crystal; space group; method; result
tetragonal Ba₂Ca₂BiAsO; I4mm; r2SCAN+rVV10 and r2SCAN; "largest longitudinal e 0.44 C/m²; largest longitudinal d 7.6 pC/N; largest shear d 8.1 pC/N; size of hydrostatic d 1.2 pC/N; largest longitudinal g 42.3 mV m/N; largest thickness coupling k2 1.4 %"
hexagonal ordered BaGe₂.₅Si₁.₅O₉; P6̄; r²SCAN; "largest longitudinal e 0.06 C/m²; largest longitudinal d 0.5 pC/N; largest shear d 1.0 pC/N; size of hydrostatic d 0.0 pC/N; largest longitudinal g 6.6 mV m/N; largest thickness coupling k2 0.0 %"
NH4BAsO4F; Cc; r2SCAN+rVV10 and r2SCAN; "largest longitudinal e 0.18 C/m²; largest longitudinal d 3.5 pC/N; largest shear d 4.2 pC/N; size of hydrostatic d 3.5 pC/N; largest longitudinal g 85.8 mV m/N; largest thickness coupling k2 1.5 %"
monoclinic Rb₃VO(CO₃)(O₂)₂; Cm; r²SCAN; "largest longitudinal e 0.24 C/m²; largest longitudinal d 9.4 pC/N; largest shear d 19.1 pC/N; size of hydrostatic d 1.0 pC/N; largest longitudinal g 164 mV m/N; largest thickness coupling k2 1.7 %"
tetragonal CuGa₅S₈; P4̄2m; r²SCAN; "largest longitudinal e 0.11 C/m²; largest longitudinal d 1.4 pC/N; largest shear d 3.0 pC/N; size of hydrostatic d 0.0 pC/N; largest longitudinal g 16.2 mV m/N; largest thickness coupling k2 0.1 %"
monoclinic ScV₂O₆; Cm; r2SCAN+U and HSE06; "largest longitudinal e 0.99 C/m²; largest shear d 24.4 pC/N; largest thickness coupling k2 3.7 %; largest shear thickness coupling k2 7.2 %; largest clamped film e31f 0.80 C/m²; largest harvesting figure 5.1 GPa"
triclinic BaBi₂F₁₂; P1; r2SCAN+rVV10 and r2SCAN; "largest longitudinal e 0.74 C/m²; size of hydrostatic d 7.8 pC/N; largest thickness coupling k2 15.0 %; largest clamped film e31f 0.62 C/m²; largest harvesting figure 5.7 GPa"
tetragonal CuZn₂AlTe₄; I4̄2m; r2SCAN+rVV10 and r2SCAN; "largest longitudinal e 0.04 C/m²; largest longitudinal d 0.5 pC/N; largest shear d 1.0 pC/N; size of hydrostatic d 0.0 pC/N; largest longitudinal g 5.9 mV m/N; largest thickness coupling k2 0.0 %"
triclinic MnV(P₂O₇)₂; P1; r2SCAN+U and HSE06; "largest longitudinal e 0.34 C/m²; largest longitudinal d 3.7 pC/N; largest shear d 8.0 pC/N; size of hydrostatic d 3.1 pC/N; largest longitudinal g 49.7 mV m/N; largest thickness coupling k2 1.6 %"
Bi2ZnPdO6; R3; r²SCAN; "largest longitudinal e 3.57 C/m²; largest longitudinal d 61.0 pC/N; largest shear d 116 pC/N; size of hydrostatic d 20.7 pC/N; largest longitudinal g 110 mV m/N; largest thickness coupling k2 22.5 %"
tetragonal YBi(PO₄)₂; I4̄m2; r²SCAN; "largest longitudinal e 0.60 C/m²; largest longitudinal d 4.5 pC/N; largest shear d 8.9 pC/N; size of hydrostatic d 0.0 pC/N; largest longitudinal g 34.6 mV m/N; largest thickness coupling k2 1.2 %"
monoclinic AgCrTiS₄; Cm; r2SCAN and PBEsol+U; "largest longitudinal e 1.27 C/m²; size of hydrostatic d 4.6 pC/N; largest thickness coupling k2 1.7 %; largest clamped film e31f 2.20 C/m²; largest harvesting figure 5.2 GPa"
tetragonal AgIn₅Se₄S₄; P4̄2m; r2SCAN+rVV10 and r2SCAN; "largest longitudinal e 0.32 C/m²; largest longitudinal d 7.5 pC/N; largest shear d 14.1 pC/N; size of hydrostatic d 0.0 pC/N; largest longitudinal g 77.5 mV m/N; largest thickness coupling k2 1.7 %"
tetragonal Ga₂TeSe₂; I4₁md; r2SCAN+rVV10 and r2SCAN; "largest longitudinal e 0.06 C/m²; largest longitudinal d 1.5 pC/N; largest shear d 2.7 pC/N; size of hydrostatic d 1.2 pC/N; largest longitudinal g 21.8 mV m/N; largest thickness coupling k2 0.1 %"
tetragonal ordered Ga₀.₅Al₀.₅Sb; P4̄m2; r2SCAN+rVV10 and r2SCAN; "largest longitudinal e 0.17 C/m²; largest longitudinal d 2.0 pC/N; largest shear d 3.6 pC/N; size of hydrostatic d 0.0 pC/N; largest longitudinal g 16.8 mV m/N; largest thickness coupling k2 0.2 %"
IrAsTe; P213; r²SCAN; "largest longitudinal e 0.17 C/m²; largest longitudinal d 1.0 pC/N; largest shear d 1.7 pC/N; size of hydrostatic d 0.0 pC/N; largest longitudinal g 5.0 mV m/N; largest thickness coupling k2 0.1 %"
hexagonal La₃AlVS₇; P6₃; r2SCAN and HSE06; "largest longitudinal e 1.40 C/m²; largest longitudinal d 45.1 pC/N; largest shear d 47.5 pC/N; size of hydrostatic d 13.1 pC/N; largest longitudinal g 214 mV m/N; largest thickness coupling k2 17.2 %"
orthorhombic ordered Mg₀.₅Cd₀.₅S; Pna2₁; r²SCAN; "largest longitudinal e 0.49 C/m²; largest longitudinal d 10.0 pC/N; largest shear d 14.3 pC/N; size of hydrostatic d 0.0 pC/N; largest longitudinal g 130 mV m/N; largest thickness coupling k2 3.6 %"
rhombohedral BiNi₂InO₆; R3; r2SCAN+U and HSE06; "largest longitudinal e 0.99 C/m²; largest longitudinal d 5.4 pC/N; largest shear d 6.2 pC/N; size of hydrostatic d 3.7 pC/N; largest longitudinal g 43.3 mV m/N; largest thickness coupling k2 3.6 %"
Hf2Se3S3; Pm; r2SCAN+rVV10 and r2SCAN; "largest longitudinal e 0.23 C/m²; largest longitudinal d 2.6 pC/N; largest shear d 3.4 pC/N; size of hydrostatic d 1.8 pC/N; largest longitudinal g 28.0 mV m/N; largest thickness coupling k2 0.6 %"
orthorhombic La₂AgGaS₅; Cmc2₁; r²SCAN; "largest longitudinal e 0.36 C/m²; largest longitudinal d 7.3 pC/N; largest shear d 13.0 pC/N; size of hydrostatic d 3.2 pC/N; largest longitudinal g 42.9 mV m/N; largest thickness coupling k2 0.9 %"
monoclinic molybdenum dibromide dioxide; Cc; r2SCAN+rVV10 and r2SCAN; "largest longitudinal e 2.02 C/m²; largest longitudinal d 47.9 pC/N; largest shear d 60.6 pC/N; size of hydrostatic d 10.9 pC/N; largest longitudinal g 264 mV m/N; largest thickness coupling k2 42.5 %"
orthorhombic yttrium orthoaluminate; Pmc2₁; r²SCAN; "largest longitudinal e 2.64 C/m²; largest longitudinal d 21.7 pC/N; largest shear d 31.5 pC/N; size of hydrostatic d 19.5 pC/N; largest longitudinal g 104 mV m/N; largest thickness coupling k2 18.4 %"
wurtz-stannite Li₂CdSnS₄; -; r²SCAN; "largest longitudinal e 0.35 C/m²; largest longitudinal d 7.8 pC/N; largest shear d 13.1 pC/N; size of hydrostatic d 0.7 pC/N; largest longitudinal g 106 mV m/N; largest thickness coupling k2 2.4 %"